DFT results

F₈MnNi₃ (P2/m, #10), -0.8% biaxial strain in the (001) plane; PBEsol; longest center-to-vertex distance in the F coordination polyhedron 2.067 angstrom; strain along the (001) plane normal 1.146 %
Al₅Hg (P2/m, #10); MACE-MPA-0 (machine-learned potential); Voigt–Reuss–Hill shear modulus 10.37 GPa; VRH Young's modulus 29.55 GPa